Calculations on cyclo[CH(O)CHCHCHCH]* + * → cyclo[CCHCH(O)CHCH]* + H* over Ru(10-11) with r2SCAN+rVV10//rev-vdW-DF2 (remark: not checked against measurements) yield a reaction energy (each species adsorbed separately) of -0.14 eV.
With optB88-vdW//rev-vdW-DF2, we obtain for H₂* dissociation to 2 H* on Mo(110) pre-covered with 8.0 O atoms/nm² (lateral cell area: 1.12 nm²) (remark: not checked against measurements) a reaction energy (each species adsorbed separately) of -0.73 eV.
Calculations on MoO(NH)(OH)Cl* → MoO(OH)Cl* + NH* on the Mo/N-terminated β-Mo₂N(001) surface with RPBE//rev-vdW-DF2 (remark: this method puts whole depositions too far uphill) yield a reaction energy (each species adsorbed separately) of 0.42 eV.
With optB88-vdW//rev-vdW-DF2, we obtain for C₆H₆* dissociation to cyclo[CCHCHCHCHCH]* and H* over Ni(111) (remark: not checked against measurements) a reaction energy (each species adsorbed separately) of 0.80 eV.